Simulation summary

Formula  Space group  Theory  Average distance from Ba to its 8 nearest neighbors [Å]  Average distance from Sr to its 8 nearest neighbors [Å]
ordered Ba0.5Sr0.5LaF5  No. 5  r2SCAN  2.715  2.617
ordered Ba0.75Sr0.25C2  No. 5  r2SCAN  3.044  2.914